Simulation summary

crystal; symmetry; case; method; remark; result; experimental value
EuAuP; No. 119; -; r²SCAN; -; "density of electronic states g(E) within roughly 0.2 eV on either side of the Fermi level 1.117 states/eV per atom; spin polarization near the Fermi level 90.73 %; GH 35.28 GPa; Young's modulus E in the Hill approximation 92.12 GPa; C11 129.9 GPa; C12 39.92 GPa"; -
WS2; R-3m; -; r²SCAN+D3(BJ); -; bulk modulus K 51 GPa; WS2 (P63/mmc): bulk modulus 61 GPa
HfSnPtS6; No. 156; -; evGW0@r²SCAN; -; theoretical energy gap 1.64 eV; -
Ag3HfF7; No. 160; -; revTPSS; -; "strong-absorption onset (α = 10 μm⁻¹) 2.897 eV; R(589 nm) 10.75 %; n at 589 nm 1.960; 589 nm extinction coefficient 0.152; n at 193 nm 1.808; 193 nm extinction coefficient 0.452"; -
WNbPt2; No. 65; in the unit cell of WMoPt2; SevenNet-l3i5 (machine-learned potential); -; "GH 78.43 GPa; Young's modulus E in the Hill approximation 217.0 GPa; νH 0.383; aggregate compressional wave velocity VP 4.817 km s⁻¹; polycrystalline transverse sound velocity 2.095 km s⁻¹; Debye temperature derived from elastic moduli 282.6 K"; -
Rb2LiMnH6; No. 164; -; MS-B86bl; -; ΔEf -0.21 eV atom⁻¹; -
Sc5OsPd4; No. 123; -; SevenNet-l3i5 (machine-learned potential); -; bulk modulus K 128 GPa; -
CoAuInSb; No. 10; -; SevenNet-0 (machine-learned potential); without LO-TO splitting; top zone-centre optical mode 197 1/cm; -
Pt2Cu3; No. 166; -; PET-OMat-S (machine-learned potential); -; ΔEf -0.05 eV atom⁻¹; -
Pd5Cu3; P4/mmm; -; GGA-PBEsol; -; ΔEf -0.08 eV atom⁻¹; -
ditellurium iodide (Te2I); No. 12; shear strain of +6.75% between the [001] and [010] directions; r²SCAN+D3(BJ); -; theoretical Eg (direct) 0.847 eV; -
CoAgRu6; P2/m; -; GGA-PBEsol; -; ΔEf 0.27 eV atom⁻¹; -
PtNi2Si4; No. 166; -; SCAN+rVV10; -; average volume per atom 13.3 A^3/atom; -
Rb2CdGeSe4; No. 82; in the unit cell of K2CdGeSe4; GW (G0W0 from r²SCAN); -; "strong-absorption onset (α = 10 μm⁻¹) 3.766 eV; R(589 nm) 15.21 %; n at 589 nm 2.279; 589 nm extinction coefficient 0.000; n at 193 nm 2.255; 193 nm extinction coefficient 1.133"; -
zirconium triselenide (ZrSe3); -; 2D sheet; SCAN; -; conduction band minimum below the vacuum level 4.73 eV; -
VAu4; No. 12; -1.6% (001) biaxial strain; GGA-PBEsol; -; "lattice parameter a 8.923 angstrom; unit-cell parameter b 3.911 angstrom; unit cell dimension c 6.428 angstrom; calculated density 17.20 g/cc; mean nearest-neighbor separation 2.776 angstrom; distance from vanadium to the closest atom in its first coordination shell 2.779 angstrom"; -
Zr3Se5Te; No. 146; -1.5% (0001) biaxial strain; TM; doubtful: the gap is so narrow that the bands may be crossed or inverted; theoretical Eg (direct) 0.871 eV; -
Cd5Zn2Se2Te5; No. 160; -; SevenNet-0 (machine-learned potential); -; ΔEf -0.50 eV atom⁻¹; -
CdCeCu2; No. 194; -; r²SCAN; doubtful: the average over energy may be far from the value at the Fermi level itself, and can even change the other way; density of electronic states g(E) within roughly 0.2 eV on either side of the Fermi level 1.331 states/eV per atom; -
IrO3; R-3c; -2% biaxial strain in the (11-20) plane; r²SCAN; -; theoretical energy gap 0.00 eV; -
IrSeF; P3m1; -; PET-MAD-S 1.6+D3(BJ) (machine-learned potential); -; bulk modulus K 55 GPa; -
Nb2Ta3Mo4; P-3m1; -; TM; -; density of electronic states g(E) within roughly 0.2 eV on either side of the Fermi level 0.779 states/eV per atom; -
CoCu4In; F-43m; +1.6% biaxial strain in the (001) plane, other dimensions held; PBEsol+DMFT; doubtful: the result may have an error that comes from the set-up or the analysis; "largest long-lived d-shell local moment in the paramagnetic state 1.512 Bohr magnetons; maximum short-time (τ = 0) d-shell moment 1.810 Bohr magnetons; m*/m_band 4.318"; -
Ti2MoGe2Si4; No. 21; -; r²SCAN; -; average volume per atom 14.3 A^3/atom; -